Relaxed structures from a DFT study of Cr on Si's site at the 30° Shockley partial in Si (Fd-3m)

They can include metastable forms and reference structures, such as a clean host or a free molecule. Learned potentials proposed many of the starting structures, and made any amorphous part.

The defect in the dipole's cell (CrSi575, charge +2, net moment 2 μB), relaxed in r2SCAN:
576
Lattice="20.5541 -18.8822 0.9265 19.5229 18.8822 -0.7957 0 0 15.3992" pbc="T T T"
Si 11.992 9.029 -0.318
Si 27.573 9.816 -0.271
Si 16.5 5.889 -0.152
Si 25.389 6.667 -0.167
Si 25.365 9.018 -0.185
Si 14.226 9.823 -0.214
Si 14.245 12.197 -0.208
Si 16.554 3.531 -0.08
Si 23.235 3.527 -0.056
Si 23.178 5.882 -0.12
Si 18.725 6.667 -0.122
Si 18.704 9.026 -0.145
Si 20.929 9.806 -0.139
Si 20.936 12.165 -0.117
Si 23.156 12.949 -0.142
Si 16.489 12.962 -0.135
Si 16.542 15.324 -0.071
Si 23.192 15.307 -0.077
Si 21.025 2.741 -0.036
Si 18.785 16.11 -0.04
Si 12.381 -0.41 0.142
Si 18.927 -0.396 0.089
Si 14.556 0.389 0.073
Si 21.136 0.385 0.074
Si 19.055 -2.752 0.187
Si 12.424 -2.778 0.266
Si 25.758 -2.755 0.277
Si 28.089 -6.668 0.415
Si 10.289 -6.035 0.432
Si 10.283 -3.726 0.432
Si 8.05 -6.731 0.547
Si 30.323 -5.848 0.517
Si 30.329 -3.461 0.47
Si 5.876 -2.771 0.659
Si 32.592 -2.704 0.809
Si 5.955 -0.391 0.833
Si 3.788 0.412 0.921
Si 39.508 -0.401 1.029
Si 37.299 0.399 1.057
Si 32.785 -0.353 1.212
Si 4.066 2.765 1.156
Si 6.333 3.53 1.238
Si 6.379 5.894 1.32
Si 33.11 3.61 1.425
Si 33.133 5.947 1.48
Si 8.628 6.646 1.521
Si 28.699 6.726 1.623
Si 28.687 9.062 1.637
Si 10.876 9.836 1.583
Si 9.185 -0.622 1.711
Si 10.952 2.694 1.68
Si 30.903 2.877 1.679
Si 13.136 5.88 1.681
Si 15.353 9.035 1.724
Si 24.254 9.798 1.748
Si 13.176 3.516 1.765
Si 26.549 3.546 1.817
Si 19.844 5.883 1.814
Si 26.506 5.899 1.753
Si 15.366 6.671 1.755
Si 22.063 6.663 1.805
Si 22.037 9.018 1.784
Si 17.586 9.811 1.774
Si 24.252 12.149 1.767
Si 17.601 12.173 1.792
Si 19.831 12.954 1.812
Si 17.684 2.746 1.87
Si 24.351 2.745 1.876
Si 19.903 3.525 1.879
Si 19.883 15.313 1.88
Si 22.108 16.108 1.865
Si 15.604 -0.398 2.046
Si 22.267 -0.401 2.005
Si 28.817 -0.385 2.016
Si 11.246 0.369 2.038
Si 17.813 0.392 2.013
Si 24.467 0.39 1.987
Si 17.957 -16.12 2.084
Si 20.183 -15.325 2.067
Si 20.239 -12.965 2.15
Si 20.181 -3.536 2.122
Si 15.73 -2.753 2.132
Si 22.399 -2.756 2.134
Si 15.822 -12.159 2.202
Si 22.469 -12.182 2.168
Si 15.824 -9.809 2.231
Si 22.488 -9.821 2.201
Si 18.04 -9.028 2.195
Si 24.721 -9.044 2.25
Si 18.018 -6.673 2.184
Si 24.71 -6.681 2.232
Si 13.573 -5.905 2.243
Si 20.236 -5.893 2.177
Si 13.529 -3.55 2.193
Si 26.904 -3.534 2.24
Si 11.39 -9.064 2.348
Si 26.941 -5.897 2.313
Si 9.169 -2.882 2.322
Si 29.127 -2.714 2.325
Si 30.881 0.614 2.276
Si 29.202 -9.855 2.407
Si 11.376 -6.725 2.369
Si 31.451 -6.666 2.469
Si 6.942 -5.957 2.49
Si 6.959 -3.617 2.536
Si 33.697 -5.904 2.645
Si 33.743 -3.539 2.71
Si 7.252 0.367 2.689
Si 36.008 -2.773 2.794
Si 2.713 -0.405 2.831
Si 0.519 0.4 2.87
Si 36.28 -0.416 2.998
Si 34.113 0.39 3.056
Si 7.478 2.706 3.148
Si 34.201 2.765 3.294
Si 32.031 6.72 3.424
Si 9.748 3.432 3.537
Si 9.754 5.823 3.479
Si 11.993 9.026 3.534
Si 29.797 3.721 3.568
Si 29.791 6.03 3.554
Si 11.988 6.646 3.581
Si 14.231 9.808 3.641
Si 27.58 9.82 3.586
Si 14.321 2.738 3.732
Si 27.66 2.769 3.742
Si 16.494 5.889 3.7
Si 23.183 5.885 3.733
Si 18.721 6.667 3.729
Si 25.394 6.676 3.684
Si 18.703 9.027 3.705
Si 25.368 9.028 3.667
Si 20.928 9.808 3.711
Si 14.255 12.176 3.653
Si 20.94 12.169 3.731
Si 16.494 12.951 3.722
Si 23.163 12.952 3.706
Si 21.031 2.743 3.816
Si 16.547 3.528 3.773
Si 23.239 3.529 3.797
Si 16.552 15.311 3.793
Si 23.211 15.311 3.768
Si 18.789 16.105 3.818
Si 18.96 -0.394 3.936
Si 21.166 0.389 3.927
Si 27.703 0.403 3.912
Si 21.277 -16.116 3.986
Si 16.883 -15.315 4.032
Si 23.518 -15.323 4.013
Si 19.062 -2.75 4.038
Si 12.23 -0.426 4.048
Si 25.532 -0.4 3.952
Si 14.446 0.387 3.954
Si 16.921 -12.957 4.109
Si 23.579 -12.963 4.095
Si 19.14 -12.174 4.083
Si 19.149 -9.815 4.117
Si 21.373 -9.035 4.123
Si 21.354 -6.676 4.111
Si 16.907 -5.892 4.11
Si 23.58 -5.9 4.142
Si 16.852 -3.538 4.058
Si 23.53 -3.542 4.08
Si 12.417 -2.772 4.123
Si 25.75 -2.75 4.127
Si 25.82 -12.189 4.162
Si 12.511 -9.83 4.245
Si 25.846 -9.821 4.187
Si 14.717 -9.028 4.165
Si 14.695 -6.678 4.157
Si 28.086 -9.043 4.305
Si 28.095 -6.664 4.26
Si 10.245 -5.911 4.289
Si 10.224 -3.551 4.295
Si 30.347 -3.457 4.301
Si 8.043 -6.718 4.403
Si 30.333 -5.845 4.357
Si 5.915 -2.793 4.503
Si 32.635 -2.741 4.634
Si 6.125 -0.429 4.625
Si 3.912 0.392 4.73
Si 30.946 0.612 4.738
Si 39.516 -0.409 4.919
Si 33.007 -0.409 4.958
Si 37.333 0.398 4.965
Si 4.083 2.755 4.997
Si 6.345 3.519 5.072
Si 33.143 3.616 5.243
Si 6.386 5.887 5.161
Si 33.147 5.953 5.321
Si 30.946 2.866 5.39
Si 8.632 6.644 5.366
Si 10.875 9.838 5.432
Si 10.923 2.681 5.546
Si 13.127 5.869 5.536
Si 28.698 6.734 5.509
Si 28.688 9.069 5.505
Si 13.16 3.501 5.62
Si 26.505 5.903 5.608
Si 15.36 6.663 5.611
Si 15.352 9.029 5.582
Si 22.036 9.02 5.635
Si 17.586 9.806 5.627
Si 24.252 9.799 5.6
Si 24.247 12.149 5.623
Si 17.605 12.168 5.649
Si 17.688 2.749 5.717
Si 24.355 2.745 5.732
Si 19.905 3.528 5.729
Si 26.552 3.548 5.663
Si 19.845 5.885 5.663
Si 22.063 6.664 5.655
Si 19.835 12.952 5.664
Si 19.891 15.312 5.733
Si 22.118 16.108 5.711
Si 29.015 -0.353 5.754
Si 17.835 0.394 5.84
Si 17.964 -16.116 5.94
Si 20.187 -15.318 5.923
Si 15.637 -0.398 5.855
Si 22.266 -0.4 5.883
Si 24.468 0.392 5.876
Si 20.243 -12.959 6.002
Si 15.833 -12.153 6.047
Si 22.471 -12.174 6.02
Si 18.044 -9.025 6.047
Si 18.019 -6.67 6.038
Si 20.237 -5.891 6.03
Si 13.535 -3.553 6.042
Si 20.182 -3.534 5.975
Si 15.735 -2.753 5.975
Si 22.4 -2.755 5.987
Si 11.092 0.35 5.987
Si 15.828 -9.803 6.081
Si 22.492 -9.813 6.051
Si 24.726 -9.035 6.101
Si 24.721 -6.67 6.079
Si 13.579 -5.906 6.086
Si 26.927 -3.513 6.079
Si 11.391 -9.062 6.173
Si 11.38 -6.726 6.17
Si 26.955 -5.882 6.157
Si 29.163 -2.692 6.155
Si 29.203 -9.856 6.254
Si 31.448 -6.662 6.319
Si 9.143 -2.871 6.3
Si 6.935 -5.959 6.352
Si 6.941 -3.62 6.42
Si 33.697 -5.915 6.499
Si 33.747 -3.554 6.564
Si 36.005 -2.773 6.649
Si 2.772 -0.404 6.646
Si 7.087 0.396 6.64
Si 0.575 0.399 6.709
Si 36.227 -0.411 6.871
Si 34.052 0.423 6.909
Si 9.14 -0.618 6.953
Si 7.448 2.724 7.018
Si 34.182 2.781 7.144
Si 9.746 5.829 7.333
Si 32.039 6.725 7.267
Si 9.732 3.442 7.393
Si 29.861 3.578 7.38
Si 29.836 5.929 7.387
Si 11.984 6.649 7.432
Si 11.991 9.029 7.384
Si 27.572 9.819 7.442
Si 25.388 6.671 7.536
Si 25.364 9.022 7.518
Si 14.228 9.815 7.496
Si 14.25 12.185 7.516
Si 14.332 2.738 7.579
Si 27.682 2.776 7.584
Si 16.552 3.533 7.622
Si 23.238 3.529 7.648
Si 16.498 5.891 7.551
Si 23.178 5.884 7.584
Si 18.724 6.669 7.58
Si 18.703 9.028 7.558
Si 20.927 9.807 7.563
Si 20.935 12.166 7.586
Si 16.493 12.954 7.573
Si 23.155 12.95 7.56
Si 16.551 15.315 7.648
Si 23.191 15.308 7.626
Si 27.904 0.436 7.712
Si 21.028 2.742 7.668
Si 18.793 16.107 7.669
Si 21.289 -16.116 7.833
Si 12.379 -0.41 7.842
Si 18.93 -0.395 7.797
Si 25.68 -0.393 7.778
Si 14.553 0.39 7.774
Si 21.142 0.387 7.788
Si 16.877 -15.315 7.884
Si 23.528 -15.325 7.855
Si 23.584 -12.964 7.941
Si 19.14 -12.173 7.935
Si 16.846 -3.534 7.91
Si 23.545 -3.532 7.926
Si 19.057 -2.75 7.889
Si 16.92 -12.956 7.959
Si 25.826 -12.194 8.007
Si 19.153 -9.813 7.967
Si 25.849 -9.824 8.034
Si 14.714 -9.03 8.016
Si 21.377 -9.031 7.974
Si 14.687 -6.679 8.01
Si 21.363 -6.671 7.959
Si 16.899 -5.89 7.962
Si 23.59 -5.892 7.989
Si 12.423 -2.777 7.966
Si 25.775 -2.747 7.971
Si 12.499 -9.812 8.093
Si 28.094 -6.664 8.108
Si 10.288 -6.033 8.133
Si 10.282 -3.724 8.132
Si 28.087 -9.044 8.153
Si 30.328 -5.84 8.209
Si 30.339 -3.448 8.151
Si 8.049 -6.729 8.255
Si 5.875 -2.771 8.362
Si 32.625 -2.759 8.482
Si 5.95 -0.39 8.538
Si 3.783 0.411 8.631
Si 32.981 -0.433 8.791
Si 39.539 -0.407 8.758
Si 37.342 0.395 8.809
Si 4.064 2.765 8.859
Si 6.332 3.53 8.939
Si 6.378 5.895 9.02
Si 33.143 3.611 9.113
Si 33.145 5.95 9.169
Si 8.627 6.647 9.221
Si 30.941 2.869 9.328
Si 28.717 6.7 9.329
Si 28.696 9.045 9.342
Si 10.874 9.84 9.282
Si 9.184 -0.622 9.411
Si 10.95 2.695 9.38
Si 13.135 5.881 9.382
Si 15.353 9.034 9.434
Si 13.174 3.517 9.465
Si 26.566 3.545 9.51
Si 19.843 5.883 9.514
Si 26.514 5.898 9.451
Si 15.365 6.67 9.46
Si 22.062 6.664 9.507
Si 22.037 9.019 9.486
Si 17.585 9.812 9.479
Si 24.254 9.799 9.45
Si 17.6 12.174 9.503
Si 24.253 12.15 9.469
Si 19.83 12.954 9.518
Si 31.065 0.569 9.558
Si 17.683 2.746 9.569
Si 24.368 2.744 9.575
Si 19.902 3.526 9.579
Si 19.881 15.313 9.591
Si 22.107 16.108 9.572
Si 15.601 -0.399 9.746
Si 22.307 -0.399 9.707
Si 28.942 -0.393 9.734
Si 11.244 0.369 9.738
Si 17.809 0.391 9.713
Si 24.527 0.391 9.684
Si 17.963 -16.118 9.79
Si 20.188 -15.322 9.77
Si 20.189 -3.532 9.821
Si 15.729 -2.754 9.832
Si 22.41 -2.754 9.832
Si 20.243 -12.963 9.852
Si 15.832 -12.157 9.899
Si 22.472 -12.18 9.868
Si 15.828 -9.806 9.93
Si 22.492 -9.818 9.901
Si 18.044 -9.025 9.895
Si 24.724 -9.041 9.949
Si 18.022 -6.67 9.884
Si 24.717 -6.677 9.929
Si 13.573 -5.906 9.944
Si 20.241 -5.889 9.876
Si 13.528 -3.551 9.893
Si 26.92 -3.531 9.931
Si 11.392 -9.065 10.048
Si 26.949 -5.896 10.009
Si 9.169 -2.881 10.023
Si 29.153 -2.732 10.034
Si 29.201 -9.853 10.106
Si 11.376 -6.726 10.069
Si 31.445 -6.659 10.171
Si 6.942 -5.956 10.195
Si 6.96 -3.616 10.239
Si 33.687 -5.889 10.359
Si 33.718 -3.519 10.442
Si 7.253 0.369 10.389
Si 35.991 -2.767 10.499
Si 2.711 -0.405 10.549
Si 0.516 0.399 10.601
Si 36.229 -0.409 10.717
Si 34.031 0.379 10.797
Si 7.478 2.707 10.848
Si 34.189 2.754 10.999
Si 32.041 6.708 11.12
Si 9.748 3.434 11.237
Si 9.753 5.825 11.179
Si 11.99 9.03 11.234
Si 29.856 3.635 11.302
Si 29.818 5.969 11.252
Si 11.987 6.649 11.28
Si 14.225 9.819 11.346
Si 27.585 9.809 11.285
Si 14.319 2.737 11.431
Si 27.677 2.779 11.443
Si 16.493 5.887 11.401
Si 23.186 5.883 11.43
Si 18.72 6.666 11.43
Si 25.399 6.672 11.382
Si 18.703 9.026 11.406
Si 25.37 9.024 11.365
Si 20.928 9.808 11.411
Si 14.242 12.192 11.365
Si 20.941 12.168 11.433
Si 16.484 12.961 11.427
Si 23.164 12.951 11.407
Si 21.034 2.743 11.512
Si 16.546 3.527 11.473
Si 23.245 3.527 11.492
Si 16.532 15.324 11.502
Si 23.214 15.311 11.47
Si 18.774 16.107 11.523
Si 18.965 -0.396 11.628
Si 21.173 0.388 11.615
Si 21.274 -16.116 11.692
Si 16.872 -15.319 11.734
Si 23.515 -15.323 11.716
Si 19.063 -2.751 11.735
Si 12.228 -0.427 11.747
Si 25.597 -0.412 11.658
Si 14.443 0.386 11.653
Si 27.789 0.416 11.653
Si 16.918 -12.961 11.811
Si 23.577 -12.963 11.797
Si 19.137 -12.175 11.784
Si 19.15 -9.815 11.817
Si 21.374 -9.034 11.822
Si 21.359 -6.674 11.81
Si 16.906 -5.894 11.809
Si 23.587 -5.897 11.84
Si 16.853 -3.539 11.756
Si 23.54 -3.537 11.778
Si 12.417 -2.774 11.823
Si 25.774 -2.762 11.829
Si 25.818 -12.19 11.862
Si 12.509 -9.84 11.942
Si 25.844 -9.823 11.887
Si 14.716 -9.034 11.865
Si 14.695 -6.682 11.856
Cr 30.353 0.808 11.912
Si 28.082 -9.047 12.006
Si 28.089 -6.669 11.962
Si 10.246 -5.914 11.989
Si 10.225 -3.553 11.995
Si 30.339 -3.471 12.018
Si 8.046 -6.726 12.103
Si 30.32 -5.852 12.063
Si 5.917 -2.791 12.204
Si 32.568 -2.627 12.322
Si 6.13 -0.428 12.326
Si 3.92 0.392 12.434
Si 39.464 -0.406 12.637
Si 32.564 -0.215 12.553
Si 37.26 0.398 12.694
Si 4.084 2.756 12.698
Si 6.346 3.52 12.773
Si 6.386 5.888 12.861
Si 33.115 3.599 12.952
Si 33.136 5.938 13.025
Si 8.632 6.645 13.066
Si 10.874 9.841 13.134
Si 10.924 2.682 13.245
Si 30.953 2.762 13.19
Si 13.127 5.87 13.235
Si 28.713 6.699 13.205
Si 28.695 9.042 13.197
Si 13.16 3.502 13.319
Si 26.509 5.893 13.303
Si 15.359 6.663 13.309
Si 15.351 9.028 13.278
Si 22.037 9.017 13.332
Si 17.584 9.808 13.326
Si 24.253 9.796 13.298
Si 24.249 12.147 13.322
Si 17.603 12.17 13.345
Si 17.688 2.746 13.414
Si 24.356 2.743 13.427
Si 19.905 3.526 13.424
Si 26.557 3.538 13.374
Si 19.846 5.883 13.36
Si 22.064 6.662 13.351
Si 19.833 12.953 13.362
Si 19.888 15.313 13.429
Si 22.116 16.108 13.409
Si 17.835 0.392 13.533
Si 17.945 -16.118 13.647
Si 20.173 -15.321 13.626
Si 15.636 -0.4 13.551
Si 22.268 -0.404 13.565
Si 29.061 -0.349 13.617
Si 24.473 0.389 13.561
Si 20.235 -12.962 13.704
Si 15.823 -12.162 13.748
Si 22.465 -12.177 13.721
Si 18.04 -9.029 13.746
Si 18.017 -6.674 13.737
Si 20.236 -5.893 13.728
Si 13.535 -3.556 13.74
Si 20.182 -3.536 13.673
Si 15.734 -2.755 13.673
Si 22.402 -2.758 13.684
Si 11.094 0.35 13.687
Si 15.824 -9.811 13.781
Si 22.489 -9.816 13.752
Si 24.722 -9.038 13.801
Si 24.717 -6.674 13.782
Si 13.578 -5.91 13.785
Si 26.925 -3.521 13.793
Si 11.391 -9.071 13.872
Si 11.379 -6.732 13.869
Si 26.951 -5.889 13.861
Si 29.161 -2.702 13.88
Si 29.202 -9.855 13.955
Si 31.44 -6.66 14.021
Si 6.936 -5.959 14.047
Si 9.145 -2.872 14
Si 6.943 -3.621 14.117
Si 33.672 -5.862 14.193
Si 33.694 -3.478 14.252
Si 35.962 -2.747 14.347
Si 2.768 -0.404 14.341
Si 7.094 0.397 14.339
Si 0.568 0.399 14.4
Si 36.034 -0.375 14.564
Si 33.777 0.436 14.586
Si 9.144 -0.619 14.653
Si 7.45 2.725 14.718
Si 34.144 2.772 14.859
Si 9.747 5.83 15.032
Si 32.03 6.714 14.972
Si 9.734 3.442 15.093
Si 29.847 3.557 15.116
Si 29.827 5.912 15.106
Si 11.985 6.649 15.131
Si 14.333 2.737 15.277
Si 27.663 2.757 15.299
Si 27.804 0.407 15.433
Si 21.285 -16.117 15.531
Si 25.606 -0.405 15.487
Si 16.847 -15.326 15.589
Si 23.525 -15.325 15.553
Si 23.582 -12.965 15.64
Si 19.128 -12.18 15.635
Si 16.845 -3.536 15.608
Si 23.533 -3.541 15.628
Si 16.905 -12.966 15.661
Si 25.824 -12.196 15.706
Si 19.146 -9.819 15.667
Si 25.846 -9.827 15.735
Si 14.709 -9.035 15.716
Si 21.371 -9.037 15.673
Si 14.685 -6.683 15.709
Si 21.356 -6.678 15.66
Si 16.897 -5.893 15.66
Si 23.582 -5.9 15.691
Si 12.495 -9.821 15.794
Si 28.084 -9.047 15.855
